{"formula": "AlGaSe₃", "sg": "C2/m", "case": "biaxially strained by +1% in the (001) plane", "xc": "DFT-PBE", "energy relative to the unstrained cell [meV/atom]": 1.564, "mean in-plane stress, positive in tension [GPa]": 1.259}
{"formula": "PdAg₂O₂", "sg": "Immm", "case": "biaxially strained by +3.6% in the (001) plane", "xc": "MACE-MPA-0 (machine-learned potential)", "energy relative to the unstrained cell [meV/atom]": 15.84, "mean in-plane stress, positive in tension [GPa]": 4.751}
{"formula": "NiCo₂RuSi₈", "sg": "C2/m", "case": "biaxially strained by -0.5% in the (010) plane", "xc": "revPBE", "energy relative to the unstrained cell [meV/atom]": 0.328, "mean in-plane stress, positive in tension [GPa]": -1.136}
{"formula": "Sr₂NCl (strontium nitride chloride)", "sg": "R3̄m", "case": "+2% (0001) biaxial strain, out-of-plane dimension fixed", "xc": "CHGNet 0.3.0+D3(BJ) (machine-learned potential)", "energy relative to the unstrained cell [meV/atom]": 5.788, "mean in-plane stress, positive in tension [GPa]": 1.895}
{"formula": "In₇P₃Sb₄", "sg": "Imm2", "case": "+1% strain applied along the [100] axis", "xc": "DFT-PBE", "energy relative to the unstrained cell [meV/atom]": 0.568, "uniaxial stress, positive in tension [GPa]": 0.591}
{"formula": "SnGe", "sg": "R3m", "case": "+1.6% (0001) biaxial strain, out-of-plane dimension fixed", "xc": "MACE-MPA-0 (machine-learned potential)", "energy relative to the unstrained cell [meV/atom]": 4.259, "mean in-plane stress, positive in tension [GPa]": 1.383}
{"formula": "TaWMoN3", "sg": "R3", "case": "+3% biaxial strain in the (0001) plane", "xc": "PET-MAD-S 1.6 (machine-learned potential)", "energy relative to the unstrained cell [meV/atom]": 32.10, "mean in-plane stress, positive in tension [GPa]": 16.29}
{"formula": "W₄Ti", "sg": "C2/m", "case": "-1.5% strain applied along the [010] axis", "xc": "PET-OMat-S (machine-learned potential)", "energy relative to the unstrained cell [meV/atom]": 2.775, "uniaxial stress, positive in tension [GPa]": -3.660}
{"formula": "NbIrGe", "sg": "Pnma", "case": "-0.75% biaxial strain in the (001) plane", "xc": "MACE-MPA-0 (machine-learned potential)", "energy relative to the unstrained cell [meV/atom]": 1.735, "mean in-plane stress, positive in tension [GPa]": -2.414}
{"formula": "B3 aluminium phosphide", "case": "biaxially strained by +2.4% in the (110) plane", "xc": "GFN1-xTB (tight binding)", "energy relative to the unstrained cell [meV/atom]": 10.49, "mean in-plane stress, positive in tension [GPa]": 3.179}
{"formula": "4H-germanium", "case": "biaxially strained by +3% in the (101̄0) plane", "xc": "PET-MAD-S 1.6 (machine-learned potential)", "energy relative to the unstrained cell [meV/atom]": 16.48, "mean in-plane stress, positive in tension [GPa]": 3.617}
{"formula": "LN-type zinc metastannate", "case": "-1% strain applied along the [112̄0] axis", "xc": "MACE-MPA-0 (machine-learned potential)", "energy relative to the unstrained cell [meV/atom]": 0.748, "uniaxial stress, positive in tension [GPa]": -2.036}
{"formula": "GeSi₃", "sg": "Cmcm", "case": "+1.5% strain applied along the [001] axis", "xc": "DFT-PBEsol", "energy relative to the unstrained cell [meV/atom]": 2.131, "uniaxial stress, positive in tension [GPa]": 2.191}
{"formula": "Pb₃S₂Se", "sg": "Immm", "case": "-0.75% strain applied along the [100] axis", "xc": "PET-MAD-S 1.6 (machine-learned potential)", "energy relative to the unstrained cell [meV/atom]": 0.246, "uniaxial stress, positive in tension [GPa]": -0.378}
{"formula": "CrCoGe₂", "sg": "P2₁", "case": "-2% strain applied along the [001] axis", "xc": "PET-OMat-S (machine-learned potential)", "energy relative to the unstrained cell [meV/atom]": 2.899, "uniaxial stress, positive in tension [GPa]": -3.636}
{"formula": "scandium aluminate perovskite", "case": "biaxially strained by +1.5% in the (010) plane", "xc": "PET-OMat-S (machine-learned potential)", "energy relative to the unstrained cell [meV/atom]": 5.074, "mean in-plane stress, positive in tension [GPa]": 5.526}
{"formula": "Sn₃GeSi₂N₈", "sg": "Pm", "case": "+1.5% (001) biaxial strain, out-of-plane dimension fixed", "xc": "DFT-PBE", "energy relative to the unstrained cell [meV/atom]": 5.158, "mean in-plane stress, positive in tension [GPa]": 4.170}
{"formula": "LaLuO₃ (lanthanum lutetium oxide)", "sg": "P3m1", "case": "biaxially strained by -2% in the (0001) plane", "xc": "PET-OMat-S (machine-learned potential)", "energy relative to the unstrained cell [meV/atom]": 9.849, "mean in-plane stress, positive in tension [GPa]": -5.592}
{"formula": "CoGe", "sg": "R-3m", "case": "+0.5% biaxial strain in the (11-20) plane", "xc": "PET-OMat-S (machine-learned potential)", "energy relative to the unstrained cell [meV/atom]": 0.401, "mean in-plane stress, positive in tension [GPa]": 1.002}
{"formula": "NbTaC", "sg": "P3̄m1", "case": "biaxially strained by -1.5% in the (112̄0) plane", "xc": "PET-OMat-S (machine-learned potential)", "energy relative to the unstrained cell [meV/atom]": 9.260, "mean in-plane stress, positive in tension [GPa]": -7.182}
{"formula": "PdHgPb4", "sg": "I422", "case": "+1% uniaxial strain along [001]", "xc": "PET-OMat-S (machine-learned potential)", "energy relative to the unstrained cell [meV/atom]": 0.725, "uniaxial stress, positive in tension [GPa]": 0.818}
{"formula": "HfTiS4", "sg": "Cmmm", "case": "+4.5% biaxial strain in the (001) plane, other dimensions held", "xc": "PET-OMAD-S (machine-learned potential)", "energy relative to the unstrained cell [meV/atom]": 44.88, "mean in-plane stress, positive in tension [GPa]": 6.814}
{"formula": "NaHZnP2O7", "sg": "P-1", "case": "-1.5% uniaxial strain along [100]", "xc": "SevenNet-l3i5 (machine-learned potential)", "energy relative to the unstrained cell [meV/atom]": 0.511, "uniaxial stress, positive in tension [GPa]": -0.982}
{"formula": "SnSi₅Ge₆", "sg": "Pmm2", "case": "-1.5% strain along [100], no Poisson relaxation", "xc": "DFT-PBEsol", "energy relative to the unstrained cell [meV/atom]": 2.550, "uniaxial stress, positive in tension [GPa]": -2.322}
{"formula": "Hg₂CdTe₃", "sg": "Imm2", "case": "biaxially strained by +1.2% in the (001) plane", "xc": "DFT-PBEsol", "energy relative to the unstrained cell [meV/atom]": 1.056, "mean in-plane stress, positive in tension [GPa]": 0.441}
{"formula": "Pb₂SSe", "sg": "R3̄m", "case": "+1.5% (0001) biaxial strain, out-of-plane dimension fixed", "xc": "DFT-PBE", "energy relative to the unstrained cell [meV/atom]": 4.215, "mean in-plane stress, positive in tension [GPa]": 1.573}
{"formula": "Si₅GeN₈", "sg": "Cc", "case": "-2.4% strain applied along the [100] axis", "xc": "GFN1-xTB (tight binding)", "energy relative to the unstrained cell [meV/atom]": 4.601, "uniaxial stress, positive in tension [GPa]": -5.239}
{"formula": "SrAuAs", "sg": "P63/mmc", "case": "+1.5% biaxial strain in the (10-10) plane", "xc": "PET-OMat-S (machine-learned potential)", "energy relative to the unstrained cell [meV/atom]": 3.595, "mean in-plane stress, positive in tension [GPa]": 1.462}
{"formula": "ZrGeO₄ (zirconium germanate)", "sg": "I4̄m2", "case": "+3% (110) biaxial strain, out-of-plane dimension fixed", "xc": "DFT-r2SCAN", "energy relative to the unstrained cell [meV/atom]": 25.39, "mean in-plane stress, positive in tension [GPa]": 10.87}
{"formula": "WO₃ (tungsten(VI) oxide)", "sg": "Cmcm", "case": "-3% strain applied along the [100] axis", "xc": "MACE-MPA-0 (machine-learned potential)", "energy relative to the unstrained cell [meV/atom]": 7.575, "uniaxial stress, positive in tension [GPa]": -5.577}
{"formula": "MnFe3", "sg": "P4/mmm", "case": "+2% biaxial strain in the (110) plane, other dimensions held", "xc": "MEAM (force field)", "energy relative to the unstrained cell [meV/atom]": 10.16, "mean in-plane stress, positive in tension [GPa]": 6.536}
{"formula": "In₂O₃ (indium(III) oxide)", "sg": "P3₁21", "case": "+1% (112̄0) biaxial strain, out-of-plane dimension fixed", "xc": "MACE-MPA-0 (machine-learned potential)", "energy relative to the unstrained cell [meV/atom]": 2.487, "mean in-plane stress, positive in tension [GPa]": 3.047}